{"compound": "fluorite-type ScH₂", "method": "r2SCAN meta-GGA", "volumetric mass density [g cm⁻³]": 2.88, "formation energy with respect to competing phases [meV atom⁻¹]": -33, "density of states at the Fermi level [per eV per atom]": 0.22, "lab value": "density = 2.851 g/cm³ (X-ray)"}
{"compound": "trigonal La₂GeF₂", "space_group": "P3̄m1", "method": "r²SCAN+rVV10", "magnetization M [μB per atom]": 0.00}